HSE06 ΔSCF on r2SCAN+rVV10 geometries run on bare GaN(10-10), Cl atom (in Cl3Hf; bonded to Hf) of the adsorbed product of the step HfCl4 → HfCl3* + Cl*, coverage 1.01 per nm² (remark: its lab check passed, but had no case like this; the product may have lower forms) finished: core-level Cl 2p3/2 binding energy (from the vacuum level of the adsorbate-free surface, calibrated to one measured line) = 204.27 eV
HSE06 run on rutile F₂Mg (P4₂/mnm), S_F, with the pure elements as reservoirs (remark: not checked against measurements) finished: formation energy with Fermi level at valence band top (charge 0) = 7.30 eV, formation energy with Fermi level at valence band top (charge -1) = 12.94 eV
HSE06 (partly with r2SCAN force constants) + T-matrix and Boltzmann transport run on zinc-blende AsGa (F4̄3m), P_As, neutral, 1e20 defects/cm³ (remark: the same calculation in r2SCAN missed its lab check) finished: reduction of the lattice thermal conductivity at 300 K = 12 %, added thermal resistivity at 300 K = 3.1 m K/kW
rev-vdW-DF2 run on the reaction CH3C(C)CH3* → CH3C(C)CH2* + H* on Rh(111) finished: C-H distance in the transition state (breaking bond) = 1.54 Å, magnitude of the transition state's imaginary frequency (rigid slab) = 869 cm-1, net Bader charge on the adsorbate in the transition state = -0.26 e, zero-point correction to the forward barrier = -0.14 eV
r2SCAN+rVV10 run on Mg-doped antipolar orthorhombic Pbca ZrO₂ with 3.12% Mg on the cation sites and 1.56% charge-compensating O vacancies on the O sites, clamped to the polar phase's (001) plane at -2% biaxial strain, in its own lowest orientation, one quasi-random Zr31MgO63 cell finished: volume per cation site = 33.63 Å³, mean in-plane stress (positive if tensile) = -0.2 GPa
r²SCAN run on amorphous In-Zn-O with In:Zn = 1:1, In atom (bonded to 5 O; 2.14 Å from the defect) at an O vacancy (charge +2; the missing O was bonded to 3 In; nearest metals In at 1.9 Å, In at 2.1 Å, In at 2.6 Å, Zn at 2.9 Å and Zn at 3.3 Å) (remark: such values missed their lab check, which had only other elements; a learned potential made the glass) finished: quadrupole coupling C_Q of ¹¹⁵In = -164 MHz, field-gradient asymmetry η = 0.88
HSE06 on r2SCAN geometries run on low-density amorphous InGaZnO₄ (4.75 g/cm³), O atom (bonded to 3 In; 3.04 Å from the defect) at interstitial H (charge -1; as a hydroxyl; nearest metals Zn at 2.6 Å, In at 2.8 Å, In at 2.8 Å, Zn at 2.9 Å and Zn at 3.1 Å) (remark: such values missed their lab check; a learned potential made the glass; it may ionize in a larger cell; metals trap two of the electrons, and in HSE06 such forms are almost never as stable as charge +1) finished: quadrupole coupling C_Q of ¹⁷O = 6.00 MHz
r2SCAN+rVV10 run on free-standing wurtzite (P6_3mc) ZnO(0001) slab with 6 cation layers, 2×2 cell, with 2 × (Cl⁻ added on the positive face and H⁺ added on the negative face) per 36 Å² cell (remark: not checked against measurements; rough, as the bare film leaves this phase) finished: energy change from the bare film (per pair of charges put on the faces, taking up HCl, negative if favorable) = -3.605 eV